{"formula": "α-cristobalite SiO2(101) with 4.9 single silanols per nm²", "case": "intact adsorbed BuOH, coverage 0.61 per nm²", "xc": "r²SCAN on r²SCAN+rVV10 geometries", "adsorption-induced vacuum level shift ΔE_vac (relative to the surface without adsorbate) [eV]": -0.36}
{"formula": "Si(100)-(2×1) slab with one OH at the same end of every dimer in a row and one H at the opposite end", "case": "reacted Sn(NMe2)4 (split into C6H19N3Sn (with H from the slab, on Si) and C2H6N (on Si)), θ = 0.85 nm⁻²", "xc": "r²SCAN on r²SCAN+rVV10 geometries", "remark": "other products may be lower", "adsorption-induced vacuum level shift ΔE_vac (relative to the surface without adsorbate) [eV]": -0.87}